Within RPBE//rev-vdW-DF2, the elementary step CH2CCHC(CH2)O* + O* → CH2C(O)CHCCH* + OH* on Mo(110) (remark: a lower minimum lies just before the saddle) is found to have an activation energy relative to the separately adsorbed reactants of 1.30 eV.
the elementary step CH2C(O)CHCHCHCH* + O* → CH2C(O)CHCCHCH* + OH* on Rh(111) was studied in optB88-vdW//rev-vdW-DF2 (remark: the same calculation in rev-vdW-DF2 missed its lab check), where its activation energy relative to the separately adsorbed reactants equals 1.58 eV.
the reaction AlCl* + H* → Al* + HCl* on Al-terminated θ-CuAl2(001) was studied in RPBE//rev-vdW-DF2 (remark: only an estimate, as no saddle converged), where its activation energy relative to the separately adsorbed reactants equals 1.07 eV.
Within rev-vdW-DF2, the surface step H2O* + Cl* → HCl* + OH* on the Co/Si-terminated (110) face of CoSi2 (remark: this method missed its lab check) is found to have an activation energy relative to the separately adsorbed reactants of 0.33 eV.
Within RPBE//rev-vdW-DF2, the surface step SiH4* + Cl* → SiH3* + HCl* on the Co/Si-terminated (100) face of CoSi is found to have an activation energy relative to the separately adsorbed reactants of 0.68 eV.
the reaction CH2CCHC* + O* → CHCCHC* + OH* on Ru(0001) was studied in r²SCAN+rVV10//rev-vdW-DF2 (remark: the same calculation in rev-vdW-DF2 missed its lab check), where its activation energy relative to the separately adsorbed reactants equals 1.60 eV.
the reaction AlBr* + H* → Al* + HBr* on Al-terminated γ-TiAl(110) was studied in optB88-vdW//rev-vdW-DF2 (remark: the same calculation in rev-vdW-DF2 missed its lab check; only an estimate, as no saddle converged), where its activation energy relative to the separately adsorbed reactants equals 2.53 eV.
the reaction TiCp2* + H* → Ti(Cp)* + CpH* on N/Ti-terminated TiN(100) was studied in optB88-vdW//rev-vdW-DF2 (remark: the same calculation in rev-vdW-DF2 missed its lab check; the saddle is only one stage's, and another may be higher; DFT didn't follow the whole path), where its activation energy relative to the separately adsorbed reactants equals 1.11 eV.
the reaction WF6* + SiCl3* → WF5* + SiCl3F* on Si-terminated tetragonal WSi2(112) was studied in RPBE//rev-vdW-DF2 (remark: a much lower path may exist; further bonds break past the saddle), where its activation energy relative to the separately adsorbed reactants equals 1.94 eV.
the reaction CoHCl* + H* → CoCl* + H2* on Al/Co-terminated CoAl(110) was studied in optB88-vdW//rev-vdW-DF2 (remark: the same calculation in rev-vdW-DF2 missed its lab check; the program warned about an electronic state; only an estimate, as no saddle converged), where its activation energy relative to the separately adsorbed reactants equals 1.10 eV.
Within rev-vdW-DF2, the conversion of Mo(NH)Br* and H* to Mo(NH)* and HBr* on the mixed Mo–N termination of β-Mo2N(001) (remark: this method missed its lab check; probably too high; only an estimate, as no saddle converged; the top lies below the separated reactants or products) is found to have an activation energy relative to the separately adsorbed reactants of 2.79 eV.
Within optB88-vdW//rev-vdW-DF2, the reaction Cu(acac)2* + H* → Cu(acac)* + Hacac* on Cu(111) (Hacac: acetylacetone (enol), acac: acetylacetonate) (remark: the same calculation in rev-vdW-DF2 missed its lab check; the saddle is only one stage's, and another may be higher; DFT didn't follow the whole path) is found to have an activation energy relative to the separately adsorbed reactants of 0.69 eV.